optB88-vdW//rev-vdW-DF2 gives the reaction Ru(Me-amd)2(CO)2* → Ru(Me-amd)2(CO)* + CO* on Al-terminated RuAl(100) precovered with 14.9 Al per nm² (1.61 nm² cell, Me-amd: N,N'-dimethylacetamidinate) (remark: the same calculation in rev-vdW-DF2 missed its lab check on clean surfaces' barriers; the saddle has no imaginary mode on a rigid slab; the surface itself rearranges; the layer is metastable; an earlier saddle may be higher) an ETS − E(gas-phase reactant) of -1.82 eV.
HSE06 predicts that a defect pair of hafnium-site aluminum and hafnium-site yttrium in monoclinic hafnium oxide (charge -1, spin 1/2, about C1 symmetry, nucleus: O with 3 Hf at 2.10 to 2.15 Å and 1 O at 2.17 Å, 2.17 Å from the atom with the most spin) (remark: this charge is never the stable one) has a smallest-magnitude principal value of the ¹⁷O hyperfine tensor of -0.72 MHz, a ¹⁷O HFC principal value Aii (second largest in magnitude) of -1.08 MHz, a ¹⁷O principal hyperfine coupling constant (largest in magnitude) of -214 MHz and a core spin-polarisation contribution to A_iso(¹⁷O) of 60.5 MHz.
r2SCAN ΔSCF gives a defect pair of arsenic-site silicon and arsenic-site tellurium in gallium arsenide (charge 0, atom: Si with 4 Ga at 2.36 to 2.38 Å, part of the defect) (remark: such values missed their lab check; one k-point can split like atoms by about 0.3 eV; the frozen core may make Si's shifts 10 to 20% too large) a Si 2p XPS chemical shift vs. Si on the Ga site (q = +1) of -2.72 eV, a Si 2p BE shift due to initial-state effects, relative to the Si-on-Ga defect at q = +1 of -2.67 eV and a final-state contribution to the Si 2p core-level shift relative to Si on the Ga site in charge state +1 of -0.05 eV.
PBEsol ΔSCF on r2SCAN+rVV10 geometries predicts that a C atom (in a molecule with no bond to the surface; bonded to H, 2 C and Ru; C-C 1.44 to 1.52 Å, C-Ru 2.15 Å; one of 4 alike) of intact adsorbed (benzene)(1,3-cyclohexadiene)ruthenium on amorphous Al2O3 with 7.2 OH per nm² (coverage 0.90 per nm²) (remark: not checked against measurements; one small patch, and a learned potential made the glass; the surface is metastable, as it has a lower form) has a core-level C 1s binding-energy shift (relative to C bonded to H, 2 C and Ru in gaseous Ru(C6H6)(chd), a mean over 4 such atoms) of -0.86 eV.
rev-vdW-DF2//r2SCAN+rVV10 gives the reaction Zr(CH3COO)3* + F* → Zr vacancy + ZrF(CH3COO)3(g) at a top Zr atom (originally bonded to 6 F; already out on the surface, 6.4 Å from its lattice site) on fluorinated monoclinic ZrO2(-111), with 18.0 F per nm² (in a rebuilt form of the surface, 1.33 nm² cell) (remark: not checked against measurements; includes a rearrangement of the surface; the surface has many rebuilt forms, and lower ones may exist; the surface is metastable, as it has a lower form) an energy required for desorption of the etch product of 3.55 eV.
HSE06-D3(BJ)//r2SCAN+rVV10 with a CCSD(T) cluster correction gives the etch step (*O)SiF3 + CF3(g) → *O• + SiF3(CF3)(g) (CF3• breaking the last Si-O back bond, from the Si side; once the site has reacted with 2 HF) on amorphous SiO₂ surface with an F coverage of 4.1 nm⁻² (initial bond lengths at one Si site: Si–F 1.56, 1.57, 1.57 Å, Si–O 1.60 Å, cell area 1.45 nm²) (remark: this method missed its lab check on barriers; a lower path may exist; one patch of a glass that a learned potential made; one site of one small amorphous model; semilocal DFT tends to lower or remove radicals' barriers; the surface is metastable, as it has a lower form) an activation barrier relative to the adsorbed state of 3.64 eV and a TS energy relative to separated reactants of 3.51 eV.
PBEsol gives tetragonal niobium trialuminide (I4/mmm) (D0₂₂ type, tensile loading along [100] superimposed on 8 GPa hydrostatic pressure held fixed, remaining stresses relaxed, stress and strain referred to the pressurized reference state) (remark: past the first instability in r2SCAN) a true axial stress σt under 15% tensile strain of 25.2 GPa, a true axial stress σt under 15.6% tensile strain of 24.3 GPa, a true axial stress σt under 16.2% tensile strain of 22.9 GPa and a true axial stress σt under 17.5% tensile strain of 3.13 GPa.
r2SCAN+rVV10 with HSE06 band edges gives I on As's site in In3AlAs4 (P-43m) (an ordered alloy) a highest stable charge q of 2 e and a lowest stable charge state of 0.00 e.
PBEsol gives a 5-atom Re cluster on bare TaC(100) (unreacted with the surface) (remark: the same calculation in r2SCAN+rVV10 missed its lab check) a relative energy of the upright or heaped isomer with respect to the flat-lying isomer of -0.58 eV.
r2SCAN+rVV10 on rev-vdW-DF2 geometries gives an ordered monolayer of the amine C8H19N (R-NH2 → RNH2*, R = octyl) on bare Cu(110) substrate (3.72 molecules/nm², 1 per cell) (remark: this kind of calculation missed its lab check; such changes were mostly too negative; a thicker slab binds a little more weakly) a ΔΦ of -2.11 eV.
CCSD(T)//ωB97X-D3(BJ) gives the gas-phase dissociation LaCl2(OSiMe3) → LaCl2 + OSiMe3 (remark: not checked against measurements) a BDE at 0 K of 5.88 eV.
r2SCAN gives a free-standing [0001] nanowire (d = 0.44 nm) of trigonal intermetallic Pt₂Al₃ (P3̄m1) (Al₃Pt₂ per period, 5 atoms in total) a g(EF), electronic density of states per atom at the Fermi level of 0.152 states/(eV atom).